When Sn2Ge8Se5STe4 (Amm2) is calculated with PET-MAD-S 1.6 (machine-learned potential) (remark: doubtful: the cell and its end members may not have kept one structure), the mixing enthalpy with respect to I4mm SnGe$_{4}$Se$_{3}$Te$_{2}$ and I4mm SnGe$_{4}$S$_{3}$Te$_{2}$ is -3.715 meV per atom.
We ran r2SCAN meta-GGA on orthorhombic Sn$_{2}$Ge$_{8}$SeS$_{5}$Te$_{4}$ (Amm2, #38) (remark: doubtful: the cell and its end members may not have kept one structure) and found that its mixing enthalpy with respect to I4mm SnGe$_{4}$Se$_{3}$Te$_{2}$ and I4mm SnGe$_{4}$S$_{3}$Te$_{2}$ is -1.049 meV per atom.